An O atom (bonded to 2 In and 1 Ga at 1.86 to 2.14 Å) in InGaZnO4 (amorphous, low density, 4.75 g/cm³) (undefected host, quenched structure no. 7) was studied in r²SCAN (remark: such values missed their lab check; a learned potential made the glass), where its ¹⁷O QCC (C_Q) equals 4.59 MHz and its electric field gradient asymmetry parameter equals 0.45.